First-principles data

Task: estimate the RPBE on r2SCAN+rVV10 geometries result for a shorted capacitor of wurtzite Al0.67Sc0.33N (0001) between Pt(111) electrodes (8 cation planes thick, ordered alloy with zigzag chains of the rarer cation, fcc Pt strained to fit the film, abrupt single-domain model, polarized from bottom to top, with one N vacancy in the outermost layer at the top interface, one per 55 Å², neutral cell) (remark: not checked against measurements).
Answer: vacancy creation energy referred to N2 at 0 K, with no correction 1.52 eV